compound  symmetry  case  functional  result
Heusler SnRh₂Mn  Fm3̄m  -  WC  N(E) within ~0.2 eV of EF 0.502 states/eV per atom; mean Fermi velocity ⟨vF⟩ 4.120 10⁵ m/s; spin polarization around the Fermi energy 9.66 %; maximum site-projected spin moment 3.836 Bohr magnetons
Cd₄S₂SeTe  Pmm2  at 3 GPa  rev-vdW-DF2  N(E) within ~0.2 eV of EF 0.170 states/eV per atom
MgTe₂  P6₃/mmc  -  DFT (LDA)  N(E) within ~0.2 eV of EF 0.182 states/eV per atom
MoTiN₂  P6̄m2  -2% biaxial strain in the (10-10) plane  optB88-vdW  N(E) within ~0.2 eV of EF 0.371 states/eV per atom; mean Fermi velocity ⟨vF⟩ 2.218 10⁵ m/s
Zn₃CS  P3m1  -  DFT-PBE  N(E) within ~0.2 eV of EF 0.054 states/eV per atom
PbSn₂Si₅  Cmm2  -  DFT (LDA)  N(E) within ~0.2 eV of EF 0.081 states/eV per atom
Ti₃WSi₃Ge  Pm  +2.4% biaxial strain in the (001) plane  DFT-PBE  N(E) within ~0.2 eV of EF 0.645 states/eV per atom; strain energy Es 9.964 meV atom⁻¹; average in-plane stress (tensile positive) 3.776 GPa
MoTa  Cmmm  +1.2% shear strain between [100] and [010]  LAK  N(E) within ~0.2 eV of EF 0.754 states/eV per atom; mean Fermi velocity ⟨vF⟩ 6.178 10⁵ m/s; strain energy Es 0.203 meV atom⁻¹; shearing stress 0.346 GPa
ordered Ge₀.₅Sn₀.₅C  R3m  -  MS2  N(E) within ~0.2 eV of EF 0.047 states/eV per atom
Ti₂TaZrSi₄  Pmmm  at 4 GPa  DFT-PBE  N(E) within ~0.2 eV of EF 0.510 states/eV per atom
PtTiTe₄  P2/m  at 6 GPa  PBE+D3(BJ)  N(E) within ~0.2 eV of EF 0.578 states/eV per atom; spin polarization around the Fermi energy 8.44 %; maximum site-projected spin moment 0.089 Bohr magnetons
CaZrPd4P4  C2/m  -  DFT-r2SCAN  N(E) within ~0.2 eV of EF 0.307 states/eV per atom